- a-In–Ga–Zn–O with cation ratio In:Ga:Zn = 5:1:6, O atom (bonded to 2 Ga and 1 Zn; 2.73 Å from the defect) at interstitial H (charge -1; as a hydroxyl; nearest metals Ga at 2.4 Å, In at 2.5 Å, Ga at 2.5 Å, Zn at 2.6 Å and Zn at 2.6 Å): LAK on r2SCAN geometries (remark: such values missed their lab check; a learned potential made the glass; it may ionize in a larger cell; metals trap two of the electrons, and in HSE06 such forms are almost never as stable as charge +1; includes a lasting rearrangement of the glass) ¹⁷O C_Q 4.81 MHz